1. Ag3Al (space group C2/m, #12), (100) slab, d_slab = 6.0 Å: r²SCAN+SOC DOS near EF (about ±0.2 eV) 0.328 states/eV per atom
2. ZrNi2Si, slab model of the (10-10) surface, ≈10-Å-thick layer with the outermost Ni substituted by Pt, indices in the ordered crystal's lattice basis: N12 DOS near EF (about ±0.2 eV) 0.706 states/eV per atom
3. CsCl-type YAl, (110) slab, d_slab = 10.1 Å: hybrid DFT (HSE06) DOS near EF (about ±0.2 eV) 0.389 states/eV per atom
4. MgScCu2 (space group P63/mmc, #194), (10-10) slab, d_slab = 11.4 Å: DFT-PBEsol DOS near EF (about ±0.2 eV) 0.754 states/eV per atom
5. Ni6BSn2 (space group Fm-3m, #225), (111) slab, d_slab = 13.0 Å: DFT (r2SCAN) DOS near EF (about ±0.2 eV) 0.659 states/eV per atom
6. VRh3Ga2 (space group P4/mmm, #123): hybrid DFT (HSE06) DOS near EF (about ±0.2 eV) 0.326 states/eV per atom
7. Ta4Rh5 (space group I4/mmm): r²SCAN+SOC DOS near EF (about ±0.2 eV) 0.812 states/eV per atom
8. CaCu4Zn2, (101) film, about 8 Å thick (on the ordered crystal's own axes), with Mn for the outermost Cu: hybrid DFT (HSE06) DOS near EF (about ±0.2 eV) 0.399 states/eV per atom, spin polarization near the Fermi level -6.82 %, largest local spin magnetic moment μ_spin 4.279 μ_B
9. Pt3Pd2 (space group I4/mmm, #139): hybrid DFT (HSE06) DOS near EF (about ±0.2 eV) 1.245 states/eV per atom
10. V2Ni3 (space group Cmcm, #63), (100) slab, d_slab = 6.3 Å: DFT-PBEsol DOS near EF (about ±0.2 eV) 1.321 states/eV per atom, spin polarization near the Fermi level 0.13 %, largest local spin magnetic moment μ_spin 0.797 μ_B
11. Zr2NiP2 (space group P63/mmc), (10-10) surface, 6.5 Å film: hybrid DFT (HSE06) (remark: doubtful) DOS near EF (about ±0.2 eV) 0.316 states/eV per atom
12. TaIr (space group I41/amd, #141), (110) slab, d_slab = 9.6 Å: DFT-PBEsol DOS near EF (about ±0.2 eV) 0.730 states/eV per atom